Q: What does r2SCAN+rVV10 give for SnSbTe3 [P2_1/m]?
A: The ρ_calc is 6.40 g/cm^3, the energy relative to the most stable decomposition products is 8 meV/atom, the cohesive energy of the solid is 2.93 eV atom⁻¹ and the electronic density of states at the Fermi level N(EF) is 0.47 per eV per atom.

Task: estimate the r2SCAN result for Y2(CN2)3 [C2/m].
Answer: ρ_calc 3.53 g/cm^3, energy relative to the most stable decomposition products -216 meV/atom and cohesive energy of the solid 6.37 eV atom⁻¹

Task: estimate the r2SCAN+U result for Nb3VO8 [Cm].
Answer: ρ_calc 4.76 g/cm^3, energy relative to the most stable decomposition products 54 meV/atom and electronic density of states at the Fermi level N(EF) 0.17 per eV per atom

Q: What does r2SCAN+rVV10 give for Li4Hf3S8 [R-3m]?
A: The ρ_calc is 4.91 g/cm^3, the energy relative to the most stable decomposition products is 75 meV/atom and the cohesive energy of the solid is 5.10 eV atom⁻¹.

Task: estimate the r2SCAN+U result for monoclinic perovskite BiMnO3 [C2/c].
Answer: ρ_calc 8.30 g/cm^3 and energy relative to the most stable decomposition products 23 meV/atom
Experimentally, BiMnO3 (perovskite) has a density of 8.43 g/cm³ (from unit-cell volume).

Task: estimate the r2SCAN result for Co2PS3 [P21].
Answer: ρ_calc 4.99 g/cm^3, energy relative to the most stable decomposition products 36 meV/atom, cohesive energy of the solid 4.12 eV atom⁻¹ and electronic density of states at the Fermi level N(EF) 0.22 per eV per atom

Q: What does r2SCAN give for BaSrInNbO6 [F-43m]?
A: The ρ_calc is 6.27 g/cm^3, the energy relative to the most stable decomposition products is 23 meV/atom and the cohesive energy of the solid is 5.85 eV atom⁻¹.

Task: estimate the r2SCAN result for Ca8Nb7VO24(O2)4 [P1].
Answer: ρ_calc 3.81 g/cm^3, energy relative to the most stable decomposition products 76 meV/atom and cohesive energy of the solid 6.12 eV atom⁻¹

Task: estimate the r2SCAN result for Ca7SnN6 [Ibam].
Answer: ρ_calc 3.40 g/cm^3, energy relative to the most stable decomposition products 32 meV/atom and cohesive energy of the solid 4.21 eV atom⁻¹

Q: What does r2SCAN+rVV10 give for Cu2GeSe2S [Cc]?
A: The ρ_calc is 5.37 g/cm^3, the energy relative to the most stable decomposition products is 31 meV/atom and the cohesive energy of the solid is 3.77 eV atom⁻¹.

Task: estimate the r2SCAN result for ordered FeGa0.2Al0.8 [P4/mmm].
Answer: ρ_calc 5.93 g/cm^3, energy relative to the most stable decomposition products 2 meV/atom, cohesive energy of the solid 4.28 eV atom⁻¹ and electronic density of states at the Fermi level N(EF) 0.21 per eV per atom

Q: What does r2SCAN+rVV10 give for Sc4P3Te [R-3m]?
A: The ρ_calc is 4.13 g/cm^3, the energy relative to the most stable decomposition products is 17 meV/atom, the cohesive energy of the solid is 5.42 eV atom⁻¹ and the electronic density of states at the Fermi level N(EF) is 0.18 per eV per atom.

Task: estimate the r2SCAN result for Co4Ga3Ge [P4/mmm].
Answer: ρ_calc 9.16 g/cm^3, energy relative to the most stable decomposition products 52 meV/atom, cohesive energy of the solid 4.03 eV atom⁻¹ and electronic density of states at the Fermi level N(EF) 0.34 per eV per atom

Q: What does r2SCAN give for Ba18Sr35MgO54 [P1]?
A: The ρ_calc is 5.38 g/cm^3, the energy relative to the most stable decomposition products is 36 meV/atom and the cohesive energy of the solid is 5.22 eV atom⁻¹.

Q: What does r2SCAN give for Zr2S3 [Fddd]?
A: The ρ_calc is 4.51 g/cm^3, the energy relative to the most stable decomposition products is -8 meV/atom, the cohesive energy of the solid is 5.91 eV atom⁻¹ and the electronic density of states at the Fermi level N(EF) is 0.46 per eV per atom.
In the lab, Zr2S3 (phase not stated) shows a density of 4.29 g/cm³.

Q: What does r2SCAN+rVV10 give for C2HN7O6 [P2_1/c]?
A: The ρ_calc is 2.00 g/cm^3, the energy relative to the most stable decomposition products is 709 meV/atom and the cohesive energy of the solid is 4.24 eV atom⁻¹.

Task: estimate the r2SCAN+rVV10 result for Hg8Cd3FeTe12 [P1].
Answer: ρ_calc 7.17 g/cm^3, energy relative to the most stable decomposition products 21 meV/atom and cohesive energy of the solid 2.09 eV atom⁻¹

Q: What does r2SCAN give for NaErTi2O6 [Pmn21]?
A: The ρ_calc is 5.85 g/cm^3 and the energy relative to the most stable decomposition products is -4 meV/atom.

Q: What does r2SCAN+rVV10 give for Au2SiTeS2 [Fmmm]?
A: The ρ_calc is 5.43 g/cm^3, the energy relative to the most stable decomposition products is 243 meV/atom and the cohesive energy of the solid is 3.68 eV atom⁻¹.

Q: What does r2SCAN+rVV10 give for Sn2P2Se6 [Pc]?
A: The ρ_calc is 4.90 g/cm^3, the energy relative to the most stable decomposition products is 10 meV/atom and the cohesive energy of the solid is 3.32 eV atom⁻¹.
In the lab, Sn2P2Se6 (phase not stated) shows a density of 5.08 g/cm³ (monoclinic).

Q: What does r2SCAN+rVV10 give for MgBeTe2 [I-42d]?
A: The ρ_calc is 4.35 g/cm^3, the energy relative to the most stable decomposition products is 37 meV/atom and the cohesive energy of the solid is 3.37 eV atom⁻¹.

Task: estimate the r2SCAN+rVV10 result for CrIrSb4C6O6F26 [P1].
Answer: ρ_calc 3.52 g/cm^3, energy relative to the most stable decomposition products 167 meV/atom and cohesive energy of the solid 4.43 eV atom⁻¹

Task: estimate the r2SCAN+D4 result for hexagonal Sb2Te [P-3m1].
Answer: ρ_calc 6.41 g/cm^3, energy relative to the most stable decomposition products 7 meV/atom and electronic density of states at the Fermi level N(EF) 0.05 per eV per atom

Q: What does r2SCAN give for α-YbAlB4?
A: The ρ_calc is 6.80 g/cm^3, the energy relative to the most stable decomposition products is -19 meV/atom, the cohesive energy of the solid is 5.57 eV atom⁻¹ and the electronic density of states at the Fermi level N(EF) is 0.31 per eV per atom.

Task: estimate the r2SCAN result for Fe2Rh5Si [Pbam].
Answer: ρ_calc 10.22 g/cm^3, energy relative to the most stable decomposition products -8 meV/atom, cohesive energy of the solid 5.56 eV atom⁻¹ and electronic density of states at the Fermi level N(EF) 0.39 per eV per atom

Q: What does r2SCAN give for W2AlC [P63/mmc]?
A: The ρ_calc is 12.85 g/cm^3, the energy relative to the most stable decomposition products is 196 meV/atom, the cohesive energy of the solid is 6.75 eV atom⁻¹ and the electronic density of states at the Fermi level N(EF) is 0.64 per eV per atom.

Task: estimate the r2SCAN result for Mg3Nb2O8 [R-3m].
Answer: ρ_calc 4.13 g/cm^3, energy relative to the most stable decomposition products 79 meV/atom and cohesive energy of the solid 6.05 eV atom⁻¹

Q: What does r2SCAN give for 3C-SiC?
A: The ρ_calc is 3.22 g/cm^3 and the cohesive energy of the solid is 6.44 eV atom⁻¹.
Measurements on it find a density of 3.17 g/cm³ (β, whiskers) and a cohesive energy of 6.15 eV per atom (zincblende).

Task: estimate the r2SCAN result for MgCd2Se2S [Cmc2_1].
Answer: ρ_calc 4.55 g/cm^3, energy relative to the most stable decomposition products 34 meV/atom and cohesive energy of the solid 3.01 eV atom⁻¹

Q: What does r2SCAN+rVV10 give for Sr4Ni [Cmcm]?
A: The ρ_calc is 3.13 g/cm^3, the energy relative to the most stable decomposition products is 35 meV/atom, the cohesive energy of the solid is 2.51 eV atom⁻¹ and the electronic density of states at the Fermi level N(EF) is 0.47 per eV per atom.

Task: estimate the PBEsol result for CaHf23N12 [Pmm2].
Answer: ρ_calc 13.07 g/cm^3, energy relative to the most stable decomposition products 51 meV/atom and electronic density of states at the Fermi level N(EF) 0.40 per eV per atom

Task: estimate the r2SCAN result for Ru2Ge [Pnma].
Answer: ρ_calc 11.06 g/cm^3, energy relative to the most stable decomposition products 99 meV/atom, cohesive energy of the solid 5.56 eV atom⁻¹ and electronic density of states at the Fermi level N(EF) 0.79 per eV per atom